Simulation summary

compound	space group	system	functional	remark	m$_h$* (harmonic average over directions) [m_e]	total energy per atom referenced to zero strain [meV per atom]
lithium orthotellurate	R$\bar{3}$	(0001) biaxial strain, ε = +3.6%	PBE	doubtful	6.155	9.937